Crystal & Space group & Case & Functional & Remark & Result \\
\hline
a-InGaZnO (In:Ga:Zn = 1:3:6) & - & O atom (bonded to 2 Ga and 1 Zn; 2.93 Å from the defect) at an O vacancy holding one H (charge +1; as H on metal; the missing O was bonded to 1 Ga and 3 Zn; nearest metals Ga at 1.7 Å, Zn at 2.1 Å, Zn at 2.4 Å, Zn at 2.8 Å and Zn at 3.3 Å) & HSE06 on r2SCAN geometries & such values missed their lab check; a learned potential made the glass & electric quadrupole coupling constant C_Q of the O-17 nucleus 5.85 MHz \\
elimination of neutral NH$_{3}$ from gaseous BCl$_{2}$(NH$_{3}$)⁻ (a loosely bound anionic complex) to form BCl$_{2}$⁻ & - & - & ωB97M-V//ωB97X-D3(BJ) & not checked against measurements & dissociation energy (T = 0 K) 0.23 eV \\
TiSi$_{2}$(001) (Strukturbericht C54, clean surface) & - & F atom (bonded to Ti of the surface; one of 3 alike) of reacted ClF3 (split into Cl (on Ti) and 3 × F (on Ti)), areal coverage of 0.64 per square nanometer & RPBE ΔSCF on r2SCAN+rVV10 geometries & not checked against measurements; the thin slab distorts; the surface is metastable, as it has a lower form; other products may be lower & ΔE$_{B}$(F 1s) vs. the mean for inequivalent Cl-bound F in ClF$_{3}$(g) after adding the work function Φ of the adsorbate-free surface -5.67 eV \\
gas-phase reaction Zr(OMe)3(OiPr) → ZrH(OMe)3 + Me2CO & - & - & r2SCAN-D4//PBE0-D3(BJ) & not checked against measurements & ΔH(298 K) of reaction 216.2 kJ/mol \\
CHNH2 adsorbed on Al-terminated θ-CuAl2(001) & - & - & r2SCAN+rVV10//rev-vdW-DF2 & the same calculation in rev-vdW-DF2 missed its lab check & formation energy relative to CH$_{4}$(g), NH$_{3}$(g) and H$_{2}$(g) 0.28 eV \\
2×1-reconstructed clean Si(001) & - & reaction GeH3CH3(g) → GeH2CH3* + H* (dissociative adsorption) at the two atoms of one dimer (bare Si and bare Si), lateral cell area of 2.36 nm² & RPBE//r2SCAN+rVV10 & not checked against measurements & adsorption energy before reaction, E(adsorbed) − E(separated) -0.12 eV; energy of reaction, from isolated reactants to product -1.77 eV \\
D022 HfGa$_{3}$ & I4/mmm & crystal structure from r2SCAN & r2SCAN + spin-orbit coupling + Boltzmann transport with a constant mean free path & the same calculation in r2SCAN missed its lab check; the mean Hall coefficient's sign depends on the scattering that is assumed & weak-field ordinary Hall coefficient at 295 K with the magnetic field along the a axis 2.30 ×10⁻¹⁰ m³/C; normal Hall coefficient at 295 K in a weak magnetic field parallel to c (negative for n-type conduction) 2.42 ×10⁻¹⁰ m³/C; 295 K ordinary Hall coeff. (low field, avg. over directions, − for electrons, + for holes) 2.34 ×10⁻¹⁰ m³/C \\
barium- and tantalum-doped TiO$_{2}$ anatase (1 Ba and 2 Ta in place of titanium in 16 formula units) & - & lowest in energy of the arrangements tried, cell shape and volume relaxed, space group P1, parent anatase cell axes with a ≤ b & r2SCAN+rVV10 & not checked against measurements & cell parameter a 3.786 Å; lattice constant b 3.804 Å; lattice parameter c 10.204 Å; unit-cell volume per formula unit (V/Z) 36.72 Å³; maximum absolute deviation of the lattice angles α, β, γ from 90° 1.7 deg \\